{"compound": "monoclinic Ga₂AlAsSe₃", "space_group": "Cm", "system": "(010) face, d_slab = 7.7 Å", "method": "DFT-HSE06", "mean nearest-neighbour distance [angstrom]": 2.371, "separation of the film's two opposite outermost atomic planes [angstrom]": 7.629, "shortest interatomic contact [angstrom]": 2.312}
{"compound": "orthorhombic Sc₆Cu₅Zn", "space_group": "Cmmm", "system": "hafnium incorporated on the scandium sublattice (Hf_Sc) (next to 7 Cu, 6 Sc and 1 Zn), 1/18 substitution", "method": "r2SCAN+SOC", "density of states within about 0.4 eV of the Fermi energy [states/eV per atom]": 0.723}
{"compound": "Sr3Sn2O7", "space_group": "Cmcm", "system": "Au substituting for Sn, 1 in 4", "method": "SevenNet-0 (machine-learned potential)", "remark": "doubtful: the cell's symmetry or starting geometry may have kept it from a lower structure", "ΔE_sub [eV]": 5.86}
{"compound": "monoclinic Cs₆K₄CuAgSb₄", "space_group": "P2/m", "method": "DFT-PBEsol", "cell volume per atom [Å^3/atom]": 39.4}
{"compound": "Sn2SiGe2", "space_group": "Cm", "method": "rev-vdW-DF2", "remark": "doubtful: it includes the strain energy of another functional's geometry", "formation energy [eV atom⁻¹]": 0.09}
{"compound": "trigonal Hf₁₀Ga₆C", "space_group": "P3̄1m", "method": "PET-OMat-S (machine-learned potential)", "remark": "without LO-TO splitting", "highest optical phonon frequency at Γ [cm⁻¹]": 494}
{"compound": "cubic V₆GaPd", "space_group": "Pm3̄", "method": "v2-sregTM", "density of states within about 0.4 eV of the Fermi energy [states/eV per atom]": 1.339}
{"compound": "monoclinic Sr₂BiSbO₂Te₃", "space_group": "Cm", "method": "MACE-MPA-0+D3(BJ) (machine-learned potential)", "formation energy [eV atom⁻¹]": -1.48}
{"compound": "AlB2-type tungsten diboride", "space_group": "P6/mmm", "method": "DFT-PBEsol", "density of states within about 0.4 eV of the Fermi energy [states/eV per atom]": 0.447}
{"compound": "trigonal Hf₄Cr₂CN₅", "space_group": "P3̄m1", "system": "neutral vacant carbon site (Va_C), 48-atom host supercell", "method": "PBEsol+DMFT", "largest long-lived d-shell local moment in the paramagnetic state [μ_B]": 2.806, "largest instantaneous d-shell moment m_inst [μ_B]": 3.073}
{"compound": "monoclinic Pt₁₁In₅", "space_group": "P2/m", "system": "neutral vacant platinum site (Va_Pt) (site 3 of 7), 32-atom host supercell", "method": "HSE12s", "density of states within about 0.4 eV of the Fermi energy [states/eV per atom]": 0.311}
{"compound": "monoclinic CaMgO₄", "space_group": "P2₁/c", "method": "SevenNet-l3i5 (machine-learned potential)", "cell volume per atom [Å^3/atom]": 11.4}